Crystal	Symmetry	Theory	Remark	Average volume per atom [A^3/atom]
ordered Li$_2$Te$_{0.5}$Se$_{0.5}$S$_2$	C2/m	SevenNet-l3i5 (machine-learned potential)	doubtful: it relaxed to a cell whose proportions differ from the given one's by over 8%	19.4